DFT results

crystal; space group; system; method; remark; result
atomic O on the stepped Rh(211) surface; -; 1.4 O atoms/nm², most stable site; rev-vdW-DF2; this method missed its lab check on pure metals; adsorption energy (O taken from gaseous H2O minus H2, negative if exothermic) -0.05 eV
the reaction Ni(tmeda)Cl2(g) + HCOOH(g) → Ni(s) + tmeda(g) + CO2(g) + 2 HCl(g); -; tmeda: tetramethylethylenediamine; ωB97M(2) with measured sublimation enthalpies; the same calculation in ωB97M-V missed its lab check; reaction enthalpy at 298 K 1.30 eV
the aqueous cleavage of the Si-N bond of Si(CH3)3-NHSiH3 (a cluster model of SiCN) by HF with HCl; -; 3 further explicit waters, etchant at 1 mol/L, its parts already together, direct path with no adduct; ωB97M-V/SMD//B3LYP-D4; "this method missed its lab check; the change with temperature is unreliable; ωB97M-V's Si-N barriers are far below those from measured etch rates"; "Gibbs energy barrier at 80 °C (largest rise from the reactants or any minimum reached first) 35.3 kJ/mol; log10 of the Eyring rate per bond in s⁻¹ (80 °C, 1 mol/L of preassociated etchant) 7.7"
AlH3_ads → AlH2_ads + H_ads on aluminum-terminated NiAl(100); -; -; harmonic transition-state theory on RPBE//rev-vdW-DF2; -; "log10 of the forward rate constant in s⁻¹ (200 °C) 9.7; log10 of the forward rate constant in s⁻¹ (300 °C) 10.4; log10 of the forward rate constant in s⁻¹ (400 °C) 10.9; log10 of the backward rate constant in s⁻¹ (300 °C, per site at unit coverages) 7.8; log10 of the reaction probability per collision from the gas (300 °C) 0.0"
aminated monoclinic HfO2(001), with 3.8 bridging NH2 and 3.8 bridging OH per nm²; -; "O atom (in CO2; bonded to C, and to Hf of the surface) of reacted CO2 (turned into CH2NO2 (with NH2 from the slab, on Hf)), coverage 0.95 per nm²"; PBEsol ΔSCF on r2SCAN+rVV10 geometries; "its lab check passed, but had no case like this; the surface is metastable, as it has a lower form; other products may be lower"; "core-level O 1s binding energy (from the vacuum level of the adsorbate-free surface, calibrated to one measured line) 536.45 eV; core-level O 1s binding-energy shift (relative to the substrate's own line) 1.64 eV"
a-In–Ga–Zn–O with cation ratio In:Ga:Zn = 1:3:6; -; "O atom (bonded to 1 Ga and 2 Zn; to 1 Ga and 3 Zn without the defect; 1.68 Å from the defect) at interstitial H (charge +1; as a hydroxyl; nearest metals Zn at 2.5 Å, Ga at 2.7 Å, In at 2.8 Å, Zn at 3.0 Å and Zn at 3.1 Å)"; LAK on r2SCAN geometries; "such values missed their lab check; a learned potential made the glass"; quadrupole coupling C_Q of ¹⁷O -2.64 MHz
niobium disilicide; P6222; Ca incorporated on the Si sublattice (Ca_Si); r²SCAN; -; "Bader charge of Ca 1.12 e; magnetic moment of Ca 0 μB; relaxation volume 14.4 Å³; shortest Ca-Si distance 2.72 Å; shortest Ca-Nb distance 2.79 Å"
bare molybdenum (110) substrate; -; "band of the C-H stretch of CH3 bonded to Mo and Si (the 3rd highest in wavenumber of 3 such; one mode per cell) at the reacting site after the step SiHMe3 → SiMe3* + H*, cell area 1.1 nm²"; PBEsol; "such values missed their lab check in r2SCAN+rVV10; the product may have lower forms"; harmonic wavenumber 2413 cm-1